Simulation summary

Q: What does HSE06+D3(BJ) give for trigonal BSe [P-3m1] (at the lattice parameters of BS)?
A: The calculated E_gap is 2.7 eV.

Task: estimate the HISS result for rhombohedral K2BaMoWO8 [R3m].
Answer: calculated E_gap 7.2 eV

Task: estimate the GFN1-xTB (tight binding) result for monoclinic GeSi2C3 [Cm] (+2% isotropic strain within the (001) plane).
Answer: calculated E_gap 1.3 eV

Q: What does v2-sregTM give for Hg4S2SeTe [I-4]?
A: The calculated E_gap is 0.0 eV.